Calculated properties

Task: estimate the r2SCAN result for C-for-Si substitution at the CSL interface of tetragonal WSi2(110) and WC-type TaN(0001) (Ta-terminated) (solute at its lowest-energy site, one per 0.71 nm², with TaN strained 3.1% and 2.3% to fit a 4:9 surface-cell match at 0.2° rotation) (remark: an idealized interface, with no sites tried inside the TaN).
Answer: d_min(C-Si) at the C solute 1.89 Å, d_min(C-Ta) at the C solute 2.18 Å, d_min(C-W) at the C solute 2.32 Å, Bader charge of solute C -1.92 e and Voronoi cell volume of the C solute 12.5 Å^3